Computed values

Crystal  Space group  Case  Functional  Remark  Calculated gap between filled and empty levels [eV]
indium gallium aluminum antimonide In3Ga4AlSb8  Cm  neutral Sb-on-In antisite (SbIn) (site 1 of 3), 48-atom supercell  mBEEF  doubtful: the moment doesn't fit the electron count, so bands are partly filled on this k-mesh  0.000